DFT results

With r²SCAN, we obtain for triclinic GaPTe2Se2 in #1 a lowest optical phonon frequency at Γ (imaginary shown as negative) of 45.60 cm^-1, a mean electronic dielectric constant ε∞ of 8.198 and a polarization-averaged long-wavelength refractive index of 2.863.
With PET-MAD-S 1.6 (machine-learned potential), we obtain for tetragonal IrPtCu6 in #123 a lowest optical phonon frequency at Γ (imaginary shown as negative) of 92.58 cm^-1.
With PET-OMat-S (machine-learned potential), we obtain for tetragonal Cr6ZnSi in #123 a lowest optical phonon frequency at Γ (imaginary shown as negative) of 140.2 cm^-1.
Calculations on hexagonal Mn3Sn in P63/mmc with HSE yield a lowest optical phonon frequency at Γ (imaginary shown as negative) of 96.29 cm^-1.
Calculations on tetragonal CaYS2 in #123 with vdW-DF3-opt2 yield a lowest optical phonon frequency at Γ (imaginary shown as negative) of 120.4 cm^-1.
Calculations on tetragonal Zn2GeSiP4 in #121 with GGA-PBEsol yield a lowest optical phonon frequency at Γ (imaginary shown as negative) of 100.1 cm^-1, an isotropic average of the lattice thermal conductivity tensor at 300 K of 35.10 W/m·K, an in-plane (⊥ c) lattice thermal conductivity at 300 K of 36.77 W/m·K, a κL along the c axis at 300 K of 31.76 W/m·K and an average lattice thermal conductivity of the isotopically pure crystal at 300 K of 37.88 W/m·K.
Calculations on Pt2SeS in Fmmm (-2.25% uniaxial strain along [100], other dimensions held) with r²SCAN yield a lowest optical phonon frequency at Γ (imaginary shown as negative) of 74.64 cm^-1.
Calculations on orthorhombic Ga4NP2Sb in #25 with r²SCAN yield a lowest optical phonon frequency at Γ (imaginary shown as negative) of 56.47 cm^-1.
Calculations on CuZnGaSe3 in Cm with GGA-PBEsol yield a lowest optical phonon frequency at Γ (imaginary shown as negative) of 57.26 cm^-1, an isotropic average of the lattice thermal conductivity tensor at 300 K of 9.358 W/m·K and an average lattice thermal conductivity of the isotopically pure crystal at 300 K of 9.533 W/m·K.
With PET-OMAD-S (machine-learned potential), we obtain for WO3 in Im-3 a lowest optical phonon frequency at Γ (imaginary shown as negative) of -181.7 cm^-1.
Calculations on Ti5MoAu2 in P-4m2 with PET-OMat-S (machine-learned potential) yield a lowest optical phonon frequency at Γ (imaginary shown as negative) of 91.29 cm^-1.
Calculations on Ba3La4O9 in R3 with r²SCAN yield a lowest optical phonon frequency at Γ (imaginary shown as negative) of 43.70 cm^-1, a mean electronic dielectric constant ε∞ of 3.965, a polarization-averaged long-wavelength refractive index of 1.991 and a linear birefringence (e-ray index minus o-ray index) of -0.014.
Calculations on CsRb2ReO4 in I-4 (+2.4% biaxial strain in the (001) plane, other dimensions held) with GGA-PBEsol yield a lowest optical phonon frequency at Γ (imaginary shown as negative) of 47.96 cm^-1, a mean electronic dielectric constant ε∞ of 3.248, a polarization-averaged long-wavelength refractive index of 1.802 and a linear birefringence (e-ray index minus o-ray index) of -0.032.
With HSE, we obtain for trigonal CaMn2P2 in #164 (-0.75% uniaxial deformation along [0001]) (remark: doubtful) a lowest optical phonon frequency at Γ (imaginary shown as negative) of 125.3 cm^-1.
Calculations on tetragonal Rb2CdF2Br2 in #139 with BEEF-vdW yield a lowest optical phonon frequency at Γ (imaginary shown as negative) of 43.68 cm^-1.
Calculations on tetragonal Ba3LaN4 in #139 with GGA-PBEsol yield a lowest optical phonon frequency at Γ (imaginary shown as negative) of -86.37 cm^-1.
With GGA-PBEsol, we obtain for orthorhombic TiAg in #51 (+2.4% biaxial strain parallel to (010), zero out-of-plane strain) a lowest optical phonon frequency at Γ (imaginary shown as negative) of 79.17 cm^-1.
Calculations on tetragonal MgCdSn2P4 in #82 with r²SCAN yield a lowest optical phonon frequency at Γ (imaginary shown as negative) of 72.53 cm^-1, a mean electronic dielectric constant ε∞ of 9.223 and a polarization-averaged long-wavelength refractive index of 3.037.
Calculations on Ac4N2Te3 in C2/m with HSE yield a lowest optical phonon frequency at Γ (imaginary shown as negative) of 48.26 cm^-1.
Calculations on Sn3Pb5O12 in P1 (+0.5% biaxial strain in the (001) plane) with GGA-PBEsol yield a lowest optical phonon frequency at Γ (imaginary shown as negative) of 41.86 cm^-1.
Calculations on rhombohedral CaCuF6 in #148 with GGA-PBEsol yield a lowest optical phonon frequency at Γ (imaginary shown as negative) of 105.0 cm^-1.
Calculations on LaTaSbO in P4/nmm with MACE-MPA-0 (machine-learned potential) yield a lowest optical phonon frequency at Γ (imaginary shown as negative) of 69.78 cm^-1.
With GGA-PBEsol, we obtain for cubic ScAu2Ga in #225 a lowest optical phonon frequency at Γ (imaginary shown as negative) of 72.71 cm^-1.
Calculations on orthorhombic Y2Ag2Ga in #65 (lattice parameters set to Y2Cu2Ga values) with r²SCAN yield a lowest optical phonon frequency at Γ (imaginary shown as negative) of 58.27 cm^-1.